Q: What does r2SCAN give for a B20 MnGe(001) slab (d$_{slab}$ = 4.8 Å)?
A: The electron work function is 4.63 eV.

Task: estimate the PBE result for the (010) surface of Hf2ZrCN2 (Imm2) (9.1 Å film).
Answer: electron work function 2.44 eV

Task: estimate the r2SCAN result for a NiCu$_2$Al(110) slab (#216) (d$_{slab}$ = 4.0 Å).
Answer: electron work function 4.68 eV

Task: estimate the r2SCAN result for a TiNb$_3$C$_2$N$_2$(11$\bar{2}$0) slab (#187) (d$_{slab}$ = 7.6 Å).
Answer: electron work function 3.99 eV

Q: What does SCAN give for an alpha-SrSi$_2$(001) slab (d$_{slab}$ = 6.6 Å)?
A: The electron work function is 3.43 eV.

Task: estimate the PBE result for a FeCoB$_2$(010) slab (#38) (d$_{slab}$ = 8.6 Å).
Answer: electron work function 4.75 eV

Q: What does r2SCAN give for an In(001) slab (#139) (d$_{slab}$ = 20.2 Å)?
A: The electron work function is 4.07 eV.
In the lab, In (I4/mmm) shows a work function of 4 eV.

Task: estimate the r2SCAN result for a D023 TiAl$_3$(100) slab (d$_{slab}$ = 7.8 Å).
Answer: electron work function 4.42 eV

Q: What does r2SCAN give for the (10-10) surface of NbMo2 (P-3m1) (3.9 Å film)?
A: The electron work function is 4.21 eV.

Task: estimate the PBEsol result for the (101) surface of LaNi2As2 (I4/mmm) (7.6 Å film).
Answer: electron work function 4.59 eV

Q: What does PBE give for a HfZr$_2$N$_3$(001) slab (#139) (d$_{slab}$ = 20.6 Å)?
A: The electron work function is 2.12 eV.

Task: estimate the PBEsol result for a rutile VO$_2$(100) slab (#136) (d$_{slab}$ = 6.8 Å).
Answer: electron work function 5.69 eV
In experiments on VO2 (P21/c), the work function is 4.81 eV.

Task: estimate the LDA result for the (11-20) surface of ZrTiN2 (P-6m2) (4.6 Å film).
Answer: electron work function 3.65 eV

Q: What does PBE give for a Ti$_3$Sn(111) slab (#221) (d$_{slab}$ = 9.6 Å)?
A: The electron work function is 4.31 eV.

Task: estimate the PBEsol result for the (001) surface of MnP-type NiSi (Pnma) (11.3 Å film).
Answer: electron work function 4.54 eV
Experiment gives NiSi (Pnma) a work function of 4.84 eV (approximate value).

Task: estimate the r2SCAN result for a MnNiAl$_2$(110) slab (#123) (d$_{slab}$ = 4.0 Å).
Answer: electron work function 4.57 eV